Calculated properties

r2SCAN+U predicts that TlAgCu2F8 in I422 has a nearest-neighbour Cu–F distance of 1.90 Å, a nearest-neighbour Tl–F distance of 2.27 Å and a nearest-neighbour Ag–F distance of 2.48 Å.